Calculated properties

When a surface O atom (bonded to H and Zn, and to Mg of the adsorbate; accepting an H bond from O; 0.1 Å below the adsorbate-free surface's top heavy atom) beside the adsorbed product of the step O-H* + MgCp2 → O-Mg(C5H5)* + CpH on hydroxylated hexagonal (wurtzite) ZnO(10-10) with terminal OH at 3.0, bridging OH at 3.0 and H2O at 3.0 per nm² (coverage 0.75 per nm²) is calculated with r2SCAN ΔSCF on r2SCAN+rVV10 geometries (remark: its lab check passed, but had no case like this; the product may have lower forms), the core-level O 1s binding energy (from the vacuum level of the adsorbate-free surface, calibrated to one measured line) is 536.40 eV, the core-level O 1s binding-energy shift (relative to the substrate's own line) is 1.44 eV, the initial-state part of the O 1s shift (relative to the substrate's own line) is 0.17 eV and the final-state (screening) part of the O 1s shift (relative to the substrate's own line) is 1.27 eV.

When the reaction Mo((CH3)3CN)2(N(CH3)2)2* → Mo((CH3)3CN)2(CH3NCH2)(N(CH3)2)* + H* on Si-terminated tetragonal MoSi2(112) precovered with 2.4 N(CH3)2 per nm² (1.65 nm² cell) is calculated with RPBE//rev-vdW-DF2 (remark: it binds differently on the clean surface), the energy of the transition state less that on the clean surface, both relative to the gas is 2.52 eV.

We ran HSE06 on r2SCAN geometries on an In atom (bonded to 5 O; to 6 O without the defect; 2.28 Å from the defect) at an O vacancy (charge +2; the missing O was bonded to 2 In and 1 Zn; nearest metals In at 2.3 Å, Zn at 2.6 Å, Zn at 2.8 Å, In at 2.9 Å and Zn at 3.2 Å) in amorphous oxide with a metal composition of In:Ga:Zn = 2:1:2 (remark: such values missed their lab check, which had only other elements; a learned potential made the glass) and found that its quadrupole coupling C_Q of ¹¹⁵In is 260 MHz.

We ran r2SCAN on r2SCAN+rVV10 geometries on the reaction La-O + NH3 → La-NH2 + H-O of one molecule with one La-O bond in amorphous La2O3 (at one 3.6 Å bond picked for a low transition state and for a low product, with the attacked La bonded to 6 O, and the leaving O to 4 La at angles of 75°, 89°, 133° and 148° to the bond) (remark: the same calculation in r2SCAN+rVV10 missed its lab check on reaction energies; a learned potential made the glass; other bonds change too; the search is unsure in glasses with a metal; the molecule falls apart with no barrier; the attacked bond doesn't fully break; counted from a lower form of the glass) and found that its reaction energy (from the free gas and the empty glass, negative if favourable) is -0.63 eV.

When a substrate-free layer, 0.33 nm thick, parallel to the (101) plane of tetragonal diplatinum silicide (I4/mmm) (3 atomic layers, both faces Pt-terminated and cut 0.82 Å above the next Si layer, 300 K, current along [1-1-1]) is calculated with RPBE on rescaled r2SCAN geometries (remark: not checked against measurements), the ballistic conductance per width is 3.80 G₀/nm, the ballistic conductance per cross-sectional area is 0.885 ×10¹⁵ S/m², the ratio to the bulk's ballistic conductance per area is 1.13 and the ratio to the bulk's conductivity (at the same constant relaxation time) is 0.807.

When the reaction O-AlEt2* + O3 → O-AlEt(CH2CH2-OOOH)* (oxidant's insertion; following O-H* + AlEt3 → O-AlEt2* + C2H6; the grafted Al is bonded to one O and one OH of the surface) on hydroxylated α-Al2O3(0001) with 15.3 bridging OH/nm² (1.37 nm² cell) is calculated with RPBE//r2SCAN+rVV10 (remark: not checked against measurements; its electronic state is in doubt), the adsorption energy before reaction (negative if bound) is -0.13 eV.

We ran HSE06 on an O vacancy in amorphous In-Ga-Sn oxide (In:Ga:Sn = 4:1:1) (mean over sites) (remark: a learned potential made the glass; not checked against measurements) and found that its lowest single-hop barrier (charge +2, the vacancy moves) is 0.72 eV.

We ran r2SCAN + T-matrix and Boltzmann transport on a substitutional Ba impurity at the C site (Ba_C) in 4H-silicon carbide (P6_3mc) (4H polytype, hexagonal (h) C site, charge +2, 2 unpaired electrons, no free-carrier scattering, 1e20 defects/cm³) (remark: this method missed its lab check on dopants that give free carriers; the defect's scattering is probably a little low; leaves out scattering by the defect's spin or reorientation) and found that its mean phonon-defect scattering rate from the force-constant change alone (2 THz) is 0.36 ns⁻¹, its mean phonon-defect scattering rate from the force-constant change alone (3 THz) is 2.2 ns⁻¹, its mean phonon-defect scattering rate from the force-constant change alone (4 THz) is 9.7 ns⁻¹, its mean phonon-defect scattering rate from the force-constant change alone (6 THz) is 200 ns⁻¹, its mean phonon-defect scattering rate from the force-constant change alone (8 THz) is 160 ns⁻¹ and its mean phonon-defect scattering rate from the force-constant change alone (12 THz) is 160 ns⁻¹.